First-principles data

[DFT (r2SCAN)] NiRhPtAl in I-4m2: formation energy = -0.63 eV per atom
[r2SCAN+rVV10] Rb2Ag3PaBr12 in R-3m: plasma frequency = 0.42 eV, rms Fermi velocity = 2.50 ×10⁵ m/s, resistivity times mean free path = 751 ×10⁻¹⁶ Ω m², lowest plasma frequency = 0.02 eV, highest plasma frequency = 0.51 eV, resistivity times mean free path along best axis = 501 ×10⁻¹⁶ Ω m²
[DFT (r2SCAN)] L10 CoNi: plasma frequency = 7.44 eV, rms Fermi velocity = 6.11 ×10⁵ m/s, resistivity times mean free path = 6.46 ×10⁻¹⁶ Ω m², lowest plasma frequency = 7.17 eV, highest plasma frequency = 7.57 eV, resistivity times mean free path along best axis = 6.08 ×10⁻¹⁶ Ω m²
[DFT (r2SCAN)] YScRuRh in F-43m: interband ε2 (3 eV) = 9.1, interband ε2 (5 eV) = 10
[DFT (r2SCAN)] Hf4Ni15Ga in P4/mmm: resistivity times mean free path along worst axis = 161 ×10⁻¹⁶ Ω m², spin polarisation of current = 22 %
[DFT (r2SCAN)] Sc3CSbN in P-3m1: absorption of a small sphere in water (400 to 700 nm) = 21 μm²/μm³, absorption of a small sphere in water (700 to 1350 nm) = 5.6 μm²/μm³
[DFT (r2SCAN)] K2BeO2 in P2_1/c: elastic constant (C46) = -5.4 GPa
[r2SCAN+rVV10 shifted to the HSE06 gap] K2Dy2PaS6 in C2/m: refractive index at long wavelengths = 2.13, electronic permittivity = 4.52, refractive index at 589 nm = 2.43, birefringence at long wavelengths = 0.188, birefringence at 589 nm = 0.513, onset of direct absorption at 1 per μm = 1.98 eV
[DFT (r2SCAN)] La4Ni3Ga in Pmm2: field gradient Vzz (Ga) = 6.35 ×10²¹ V/m², field gradient's asymmetry (Ga) = 0.16, quadrupole coupling size (Ga) = 26.3 MHz, highest NQR line (Ga) = 13.2 MHz
[DFT (r2SCAN)] Sc3Co2In in P4/mmm: unscreened plasma energy of free electrons = 3.89 eV, least unscreened plasma energy over polarisations = 2.90 eV, lowest plasmon = 13.20 eV, sunlight absorbed by an opaque piece = 50 %, daylight through a 10 nm film = 24 %, width of hyperbolic range = 0.00 eV
[r2SCAN+rVV10] C16H13ClN2S in P-1: electrons per atom (filled shells, C 2p) = 2.8, band centre from the valence band top (filled shells, C 2p) = -5.15 eV, electrons per atom (filled shells, H 1s) = 0.7, band centre from the valence band top (filled shells, H 1s) = -5.52 eV, electrons per atom (filled shells, N 2p) = 3.4, band centre from the valence band top (filled shells, N 2p) = -3.79 eV
[DFT (r2SCAN)] ZrFe4P12 in Im-3: states at the Fermi level = 0.071 per eV per atom
[DFT (r2SCAN)] DyFe2B2 in I4/mmm: reflectance (450 nm) = 46 %, reflectance (550 nm) = 47 %, reflectance (633 nm) = 47 %, reflectance (650 nm) = 48 %
[DFT (r2SCAN)] NbRu2Cu in P4/mmm: net magnetic moment = 0.18 μB per atom
[DFT (r2SCAN)] Nb8W in I4/mmm: states at the Fermi level per eV per atom of its element (Nb 4d) = 1.09, states at the Fermi level per eV per atom of its element (W 5d) = 0.82
[r2SCAN+SOC] CaMn2Ge2 in I4/mmm: magnetic anisotropy constant = 0.67 MJ/m³, magnetic anisotropy energy = 0.20 meV per magnetic atom